{"formula": "4H-silicon carbide", "case": "titanium dopant on a carbon site (Ti_C), 4H phase, off-center Ti_C(h) in the +2 charge state, akin to a vacancy-interstitial complex, without electron-phonon scattering, orientationally averaged", "xc": "r2SCAN + T-matrix and Boltzmann transport", "remark": "this method missed its lab check on dopants that give free carriers; the defect's scattering is probably a little low; rough, as it's largely extrapolated to long waves", "phononic thermal conductivity at room temperature with 1 × 10²¹ defects per cubic centimetre [W/(m K)]": 63.8}
{"formula": "α-Al2O3", "sg": "R-3c", "case": "Sn on Al's site, charge +1, no free-carrier scattering, 1e20 defects/cm³, averaged over directions", "xc": "HSE06 (partly with r2SCAN force constants) + T-matrix and Boltzmann transport", "remark": "the same calculation in r2SCAN missed its lab check on dopants that give free carriers; the defect's scattering is probably a little low", "phonon thermal conductivity at room temperature with mean free paths limited to 20 nm by boundary scattering [W/(m K)]": 10.8, "phonon thermal conductivity at room temperature with mean free paths limited to 100 nm by boundary scattering [W/(m K)]": 16.5, "phonon thermal conductivity at room temperature with mean free paths limited to 1000 nm by boundary scattering [W/(m K)]": 23.4}
{"formula": "diamond (carbon)", "case": "nitrogen at an interstitial site (N_i), defects of charge +1 at 1 × 10²⁰ cm⁻³, no scattering by free electrons or holes", "xc": "PBEsol (partly with r2SCAN force constants) + T-matrix and Boltzmann transport", "remark": "the same calculation in r2SCAN missed its lab check on dopants that give free carriers; from a small supercell, whose images affect the defect strongly; the force constants are rough", "lattice thermal conductivity at room temperature with defect scattering from force-constant changes only (defect mass neglected) [W/(m K)]": 732}
{"formula": "w-indium nitride", "case": "hydrogen at an interstitial site (H_i), defects of charge +1 at 1 × 10²⁰ cm⁻³, no scattering by free electrons or holes", "xc": "r2SCAN + T-matrix and Boltzmann transport", "remark": "this method missed its lab check on dopants that give free carriers; the defect's scattering is probably a little low; rough, as an atom is too loosely held to be harmonic", "300 K lattice thermal conductivity k⊥c [W/(m K)]": 61.1, "phonon thermal conductivity parallel to the c-axis at room temperature [W/(m K)]": 69.1}